First-principles data

Within HSE06, the (10-1) surface of KHTeOF4 (P21) (ending in 2 F over Te, from the bulk band edges) is found to have an EA of 1.37 eV.